Calculated properties

| Compound | Symmetry | Case | Theory | Remark | Surface formation energy [J/m²] |
|---|---|---|---|---|---|
| PdZrAs2 | P4/nmm | (100) face, 5.8 Å film | optB88-vdW | doubtful: it includes the strain energy of another functional's geometry | 1.34 |
| CsBaIrH6 | F-43m | (110) face, 8.8 Å film | DFT (PBEsol) | - | 0.26 |
| SrLaCo | Cmcm | (100) face, 5.9 Å film | hybrid DFT (HSE06) | doubtful: it includes the strain energy of another functional's geometry | 0.33 |
| NbPtGe | P21/m | (010) surface, 5.8 Å film | DFT (r2SCAN) | - | 1.98 |